r2SCAN ΔSCF on r2SCAN+rVV10 geometries predicts that a Cl atom (bonded to Si; accepting 2 H bonds from O; one of 2 alike) of intact adsorbed SiH2Cl2 on surface-hydroxylated (0001) α-Al2O3 (areal density of bridging OH = 15.3 nm⁻²) (coverage 0.73 per nm²) (remark: its lab check passed, but had no case like this; a bond of the surface opens) has a core-level Cl 2p3/2 binding energy (from the vacuum level of the adsorbate-free surface, calibrated to one measured line) of 202.82 eV.
r2SCAN ΔSCF on r2SCAN+rVV10 geometries gives a Cl atom (in ClMoO; bonded to Mo) of reacted MoOCl4 (split into ClMoO (on Ru) and 3 × Cl (on Ru)) on clean Ru(0001) (coverage 0.99 per nm²) (remark: its lab check passed, but had no case like this; other products may be lower) a core-level Cl 2p3/2 binding energy (from the Fermi level, calibrated to one measured line) of 198.28 eV.
PBEsol ΔSCF on r2SCAN+rVV10 geometries predicts that a Cl atom (in Cl3HHfLaO2; bonded to Hf and La) of the adsorbed product of the step La-O-H* + HfCl4 → La-O-HfCl3* + HCl (earlier: LaCp3 binds at O-H and loses Cp as CpH, then H2O replaces the grafted group's Cp with OH, releasing CpH (twice)) on α-cristobalite SiO2(101) slab with single (Q3) silanols at a coverage of 4.9 nm⁻² (coverage 0.61 per nm²) (remark: its lab check passed, but had no case like this; the product may have lower forms) has a core-level Cl 2p3/2 binding energy (from the vacuum level of the adsorbate-free surface, calibrated to one measured line) of 204.84 eV.
PBEsol ΔSCF on r2SCAN+rVV10 geometries predicts that a Cl atom (bonded to Si; Cl-Si 2.08 Å; one of 4 alike) of intact adsorbed Si2Cl6 on clean Si(100)-p(2×2) surface with asymmetric dimers (coverage 0.85 per nm²) (remark: its lab check passed, but had no case like this; at best metastable, as a reacted form is lower) has a core-level Cl 2p3/2 binding energy (from the vacuum level of the adsorbate-free surface, calibrated to one measured line) of 204.22 eV.
RPBE ΔSCF on r2SCAN+rVV10 geometries predicts that a Cl atom (in ClMoO2; bonded to Mo) of the adsorbed product of the step MoO2Cl2 → MoO2Cl* + Cl* on clean Ir(111) (coverage 0.98 per nm²) (remark: its lab check passed, but had no case like this; the product may have lower forms) has a core-level Cl 2p3/2 binding energy (from the Fermi level, calibrated to one measured line) of 198.49 eV.